SnGeCSi$_5$ (space group Amm2) / PBE (remark: doubtful: the cell and its end members may not have kept one structure) / enthalpy of mixing ΔH$_{mix}$ from the Amm2 end members SnGe$_2$Si$_5$ and SnC$_2$Si$_5$: 164.6 meV per atom